DFT results

| crystal | case | theory | remark | result |
|---|---|---|---|---|
| low-density amorphous structure of InGaZnO4 at 4.75 grams per cubic centimetre | Zn atom (neighbours O at 1.89, 1.95 and 2.23 Å; nearest metal Zn at 2.74 Å; 4.93 Å from the defect) at an O vacancy holding one H (charge 0; as H on metal; the missing O was bonded to 1 In and 3 Zn; nearest metals Zn at 1.8 Å, Zn at 1.9 Å, In at 2.1 Å, Zn at 2.3 Å and Zn at 3.4 Å) | HSE06 on r2SCAN geometries | a learned potential made the glass; this form is never the stable one in HSE06 | local s spin magnetization inside the PAW sphere 0.044 electrons; spin-up minus spin-down p occupancy of the atom's PAW sphere 0.043 electrons; d contribution to the atomic spin moment inside the PAW sphere 0.017 electrons |
| a-InGaZnO (In:Ga:Zn = 5:1:6) | H atom (neighbours In at 1.78 Å (which has 4 O); nearest O at 2.45 and 2.47 Å) at an O vacancy with one H 2.7 Å away (charge 0; as H on metal; the missing O was bonded to 2 In and 2 Zn; the metals nearest to the vacant site are In at 2.0 Å, Zn at 2.0 Å, In at 2.2 Å, Zn at 2.7 Å and Ga at 3.6 Å) | HSE06 on r2SCAN geometries | a learned potential made the glass; this form is never the stable one in HSE06 | local s spin magnetization inside the PAW sphere 0.016 electrons |